DFT results

Task: estimate the DFT-r2SCAN result for the (110) surface of Rb3AuPb4 (Pmmn) (another cut) (remark: may be polar).
Answer: surface energy 0.23 J/m2

Task: estimate the DFT-r2SCAN result for the (221̄) triclinic Ni₆O₇ surface (#2).
Answer: surface energy 1.05 J/m2